First-principles data

- Au9In4 (space group P-43m), +1.5% biaxial strain in the (001) plane: r²SCAN calculated bandgap 0.0 eV
- Hg2ZnSTe2 (space group I-4m2): Stillinger-Weber (force field) bulk modulus B 51 GPa
- Pd3Al (space group Pm-3m): PET-OMAD-S (machine-learned potential) polycrystalline longitudinal elastic wave velocity v_l 4.894 km s⁻¹, isotropic aggregate V_S 2.210 km s⁻¹, θ_D from elastic constants 306.2 K
- Co2Fe3Ni2 (space group R3m): PBEsol volume 10 A^3/atom
- PdInSb4 (space group P4/mmm): HSEsol density of states N(E) averaged over approximately E_F ± 0.2 eV 0.386 states/eV per atom
- Ca3Ni8Sn (space group R3m), at 5 GPa: SOGGA volume 14 A^3/atom
- La4WAs2Te (space group P2/m): PET-MAD-S 1.6 (machine-learned potential) volume 30 A^3/atom
- In4GeS3 (space group I4/mmm), at 1 GPa: PBEsol volume 21 A^3/atom